Calculated properties

| Compound | Case | Method | Remark | Relative O 1s binding energy (O mean in the defect-free film set to zero), mean across the 7 sites with 2 In + 1 Ga coordination [eV] | Relative O 1s binding energy (O mean in the defect-free film set to zero), mean across the 9 sites with 1 In + 1 Ga coordination [eV] |
|---|---|---|---|---|---|
| a-InGaZnO4 | hydroxyl's O at interstitial H (charge +1) | r2SCAN ΔSCF | a learned potential made the glass; without the cell's charged background, about 0.2 eV higher per unit of positive charge; some sites aren't minima in HSE06; some sites include a lasting rearrangement of the glass | 1.63 | 1.16 |